Simulation summary

La2Pd2GeAs in P-6m2 (under 2 GPa pressure) was studied in HSEsol+SOC, where its volume per atom equals 21.7 Å^3/atom. Within SevenNet-0 (machine-learned potential), Hf2RhAu3 in P4mm (uniaxial [110] strain of +0.5%) is found to have a lowest Γ-point phonon frequency excluding acoustic modes (imaginary reported as negative) of 46.57 1/cm.